{"formula": "Sc5Pt2Te2", "sg": "Cmce", "xc": "r2SCAN", "net magnetization [Bohr magnetons per atom]": 0.00}
{"formula": "Cs2PdCrS4", "sg": "Fddd", "xc": "r2SCAN+rVV10", "net magnetization [Bohr magnetons per atom]": 0.00}
{"formula": "Ba2Ca4Ni", "sg": "I4/mmm", "xc": "r2SCAN", "net magnetization [Bohr magnetons per atom]": 0.06}
{"formula": "CsVIO6", "sg": "P312", "xc": "r2SCAN", "net magnetization [Bohr magnetons per atom]": 0.00}
{"formula": "VAlGe", "sg": "P3_212", "xc": "r2SCAN", "net magnetization [Bohr magnetons per atom]": 0.00}
{"formula": "Ag2CrF6", "sg": "P4_2/mnm", "xc": "r2SCAN+U", "net magnetization [Bohr magnetons per atom]": 0.22}
{"formula": "CuZnCr4Se8", "sg": "F-43m", "xc": "r2SCAN", "net magnetization [Bohr magnetons per atom]": 0.80}
{"formula": "Sc6GaAl3", "sg": "P2_1/m", "xc": "r2SCAN", "net magnetization [Bohr magnetons per atom]": 0.00}
{"formula": "CaPbMnCl6", "sg": "P-31c", "xc": "r2SCAN+U+rVV10", "net magnetization [Bohr magnetons per atom]": 0.00}
{"formula": "Mn2Fe3V(PO4)6", "sg": "R3", "xc": "r2SCAN+U", "net magnetization [Bohr magnetons per atom]": 0.14}
{"formula": "Cs2NaNbBr6", "sg": "Fm-3m", "xc": "r2SCAN+rVV10", "net magnetization [Bohr magnetons per atom]": 0.00}
{"formula": "ScTiGa", "sg": "P4/nmm", "xc": "r2SCAN", "net magnetization [Bohr magnetons per atom]": 0.28}
{"formula": "Sc4V2Ge3C3", "sg": "C2/c", "xc": "r2SCAN", "net magnetization [Bohr magnetons per atom]": 0.00}
{"formula": "CoSc6I10", "sg": "P-1", "xc": "r2SCAN+rVV10", "net magnetization [Bohr magnetons per atom]": 0.06}
{"formula": "Co3Ni2", "sg": "P4/mmm", "lab value": "Co0.6Ni0.4 (alloy, Fm-3m): saturation moment per atom 1.33 μB", "xc": "r2SCAN", "net magnetization [Bohr magnetons per atom]": 1.40}
{"formula": "CrHf3Se8", "sg": "R-3m", "xc": "r2SCAN+rVV10", "net magnetization [Bohr magnetons per atom]": 0.00}
{"formula": "Fe8O9", "sg": "P-1", "xc": "r2SCAN+U", "net magnetization [Bohr magnetons per atom]": 0.00}
{"formula": "CoTaNbO6", "sg": "P4_2nm", "xc": "r2SCAN+U", "net magnetization [Bohr magnetons per atom]": 0.00}
{"formula": "CdFeSnO4", "sg": "Imma", "xc": "r2SCAN+U", "net magnetization [Bohr magnetons per atom]": 0.00}
{"formula": "MnInAlSe4", "sg": "I-4", "xc": "r2SCAN+rVV10", "net magnetization [Bohr magnetons per atom]": 0.00}
{"formula": "Mo2CoPt8", "sg": "C2/m", "xc": "r2SCAN", "net magnetization [Bohr magnetons per atom]": 0.20}
{"formula": "Sc8MnAl2", "sg": "Immm", "xc": "r2SCAN", "net magnetization [Bohr magnetons per atom]": 0.18}
{"formula": "Y2Cr4Co3C3", "sg": "C2/c", "xc": "r2SCAN", "net magnetization [Bohr magnetons per atom]": 0.92}
{"formula": "Sr3RhAmO6", "sg": "R-3c", "xc": "r2SCAN", "net magnetization [Bohr magnetons per atom]": 0.00}